r2SCAN gives SrAcFe<sub>3</sub>O<sub>7</sub> (space group P2<sub>1</sub>, monoclinic) a calculated E<sub>g</sub> (direct) of 2.32 eV.
r2SCAN+rVV10 predicts that Bi<sub>2</sub>NiSiS<sub>6</sub> (space group Pnma, orthorhombic) has a maximum local magnetic moment of 1.40 μ_B, a saturation magnetization of 0.00 T and a magnetic energy difference ΔE = E<sub>other</sub> − E<sub>FM</sub> (lowest-energy other order) of -3 meV per magnetic atom.